Mg$_3$BeSe$_4$ (R3m, no. 160)
functional: HSE06
average volume per atom: 24.0 Å³ per atom

Pb$_4$GeSn$_3$ (P-43m, no. 215)
functional: TM
average volume per atom: 36.2 Å³ per atom